| Crystal | Space group | System | Method | Ionisation energy [eV] |
|---|---|---|---|---|
| Si3Ge2Sn | Cm | (010) face, H-terminated 4.0 Å slab | GGA-PBEsol | 4.9 |
| CeBaN2 | P6_3/mmc | (11-20) face, 5.5 Å slab | r²SCAN | 1.8 |
| PtCa2O4 | Pbam | (100) face, 11.4 Å slab | r2SCAN+rVV10 | 4.4 |
| Sn3K2Te5 | C2/m | (100) face, 6.8 Å slab | HSE | 3.8 |
| ZnCd4S5 | Imm2 | (100) face, 8.1 Å slab | SG4 | 5.9 |
| Hg2As3Br | C2/c | (110) face, 12.1 Å slab | LDA | 5.8 |
| CaHOF | Pmn2_1 | (100) face, 5.3 Å slab | r2SCAN+rVV10 | 5.3 |
| SiSbTe3 | R-3 | sheet, 2 layers | LDA | 5.0 |